According to B3LYP, AlBi₁₅La₁₆O₄₈ (space group R3) has a calculated band-gap energy (incl. SOC) of 4.64 eV, a ρ of 6.35 g/cm3 and a formation energy with respect to competing phases of 126 meV atom⁻¹.

At the DFT (r2SCAN) level, Sc2Mg (space group Cmcm) shows a ρ of 2.64 g/cm3, a formation energy with respect to competing phases of 6 meV atom⁻¹, a crystal binding energy relative to isolated atoms of 3.28 eV per atom and a density of states at the Fermi level of 0.88 per eV per atom.

At the DFT (r2SCAN) level, V₃Ta₂Si₃ (space group Ibam) shows a rigidity modulus of 101 GPa and a Young's modulus of 262 GPa.

According to DFT (r2SCAN), interstitial N in Mo3Zn2N (space group P4132) has an Eb of one added N atom of -1.37 eV, an excess volume of the cell with one added N atom over the pristine cell of 11.4 Å^3 and a change in the cell's net magnetic moment due to a single nitrogen interstitial of 0.00 Bohr magnetons.